Simulation summary

According to PBEsol, Mg2Si3O8 (C2/m) has a volume per atom of 9.1 Å³ per atom.

According to PET-OMat-S (machine-learned potential), the neutral Fe vacancy (V_Fe) in Al2CoFe (P4/mmm) (+2.25% biaxial (001) strain, 32-atom supercell, elemental reference states) has a defect formation energy of 1.08 eV.

According to r2SCAN, neutral Pt on the Zn site (Pt_Zn) in Zn2Pt7Sr3 (C2/m) (48 atoms per supercell) has a density of states within about 0.4 eV of the Fermi energy of 0.455 states/eV per atom.

According to r2SCAN+D3(BJ), a neutral Mo-on-Cl antisite (site 3 of 3) in MoS2Cl3 (P21/c) (24-atom cell) has a computed electronic gap between occupied and empty levels of 0.000 eV.

At the TM level, Nb substituting for Al (site 3 of 3) in Al4CO4 (Cmc21) (4.17% Nb) (remark: doubtful: differences from other cells or methods may come from unequal k-meshes, smearings or other settings) shows a largest local magnetic moment (spin contribution) of 1.215 Bohr magnetons.

According to HSE06, a (100) slab of CuNi2Hf (I4/mmm) (t_film = 5.6 Å) (remark: doubtful: it includes the strain energy of another functional's geometry) has a surface energy γ of 2.20 J/m^2.

According to sX-LDA, Se at the Br position (Se_Br) in a sheet of ScBr3 (4.17% Se-doped) has a computed electronic gap between occupied and empty levels of 1.702 eV, a total spin magnetic moment of the cell of 1 Bohr magnetons and a largest local magnetic moment (spin contribution) of 0.584 Bohr magnetons.

At the r2SCAN level, In2CuCa (Cmcm) shows a density of states within about 0.4 eV of the Fermi energy of 0.306 states/eV per atom.